First-principles data

[DFT-PBEsol] orthorhombic ZrSi2CGe2 [Imm2]: density of states within about 0.2 eV of the Fermi level = 0.116 states/eV per atom
[DFT-r2SCAN] trigonal MoW2ZrN4 [P3m1], uniaxial strain ε = +3% along [11-20]: density of states within about 0.2 eV of the Fermi level = 0.375 states/eV per atom, energy relative to the unstrained cell = 12.65 meV/atom, uniaxial stress, positive in tension = 12.53 GPa
[MACE-MPA-0 (machine-learned potential)] orthorhombic Sr3Sb4 [Fdd2]: formation energy = -0.81 eV per atom
[DFT-PBE] rhombohedral Mo2N [R-3m]: formation energy = -0.26 eV per atom; vs experiment: Mo2N (phase not stated): formation enthalpy = -19.5 kcal/mol (298.15 K, combustion calorimetry)
[HSE06@PBE] tetragonal TaCs3O8 [I-42m], using the Rb3TaO8 cell parameters: calculated smallest direct gap = 5.718 eV
[DFT (LDA)] CsGeI3 [R3m] (remark: doubtful): calculated band gap = 0.15 eV; vs experiment: band gap = 1.6 eV
[rev-vdW-DF2] orthorhombic Mo2W [Fmmm]: volume = 15.8 Å³ per atom
[DFT-PBEsol] orthorhombic MoW [Ama2], under biaxial strain of +1.6% in the (010) plane: density of states within about 0.2 eV of the Fermi level = 0.432 states/eV per atom, energy relative to the unstrained cell = 11.50 meV/atom, mean in-plane stress, positive in tension = 7.328 GPa
[LAK] TiWO5 [Pmc21]: electron effective mass = 0.98 electron masses
[PBEsol+D3] cubic perovskite BiAlO3 [Pm-3m], at 6 GPa: calculated band gap = 1.47 eV
[GLLB-SC] tetragonal HfSnO2S [P4/mmm], at 6 GPa: calculated smallest direct gap = 1.249 eV
[DFT-PBEsol] hexagonal K10N3I [P-6m2], uniaxial strain ε = +2.4% along [0001]: mean transverse strain = -0.402 %
[revPBE] trigonal HgCdSTe [P3m1]: lowest optical phonon at the zone centre (negative if imaginary) = 20.15 cm⁻¹
[SevenNet-l3i5 (machine-learned potential)] BaSrTa2O6 [P4/mmm]: elastic constant C44 = 45.37 GPa, Poisson's ratio (Hill average) = 0.332, longitudinal speed of sound in a polycrystal = 5.770 km/s, transverse speed of sound in a polycrystal = 2.895 km/s, elastic Debye temperature = 403.2 K
[optB88-vdW] rhombohedral TaVGe2 [R-3m]: density of states within about 0.2 eV of the Fermi level = 1.068 states/eV per atom, mean Fermi velocity = 2.334 10⁵ m/s, spin polarisation near the Fermi level = 31.93 %, largest spin moment on one atom = 0.845 μB
[DFT-PBEsol] trigonal RuTaCN [P3m1]: formation energy = -0.15 eV per atom
[DFT-r2SCAN] cubic Co4MnCaO8 [F-43m]: magnetic moment = 0.36 μB per atom
[DFT (LDA)] tetragonal SnZrPb2O6 [P4mm]: electron effective mass = 0.41 electron masses
[LAK] NbWS4 [P-6m2]: density of states within about 0.2 eV of the Fermi level = 0.446 states/eV per atom
[PET-OMat-S (machine-learned potential)] monoclinic VTi2WO8 [C2/m], under biaxial strain of +1% in the (010) plane: volume = 11.2 Å³ per atom
[HSE03] BaCaZr2O6 [Fm-3m]: calculated band gap = 4.53 eV
[DFT-PBEsol] SnHfSeS3, free-standing 2D crystal, uniaxial strain ε_xx = +2%, x ∥ shortest lattice vector: energy relative to the unstrained cell = 2.673 meV/atom, uniaxial stress, positive in tension = 0.994 N/m
[DFT-PBEsol] rhombohedral InSc3O6 [R3], uniaxial strain ε = -3.6% along [0001]: calculated band gap = 3.58 eV
[DFT-PBE] SrTiO3 [Amm2]: density = 4.941 g/cm³, mean distance to the nearest neighbour = 2.062 Å, lattice constant a = 3.930 Å, lattice constant b = 5.592 Å, lattice constant c = 5.612 Å, shortest distance from Ti to another atom = 1.885 Å; vs experiment: SrTiO3 (Pm-3m): density = 5.123 g/cm³ (298 K)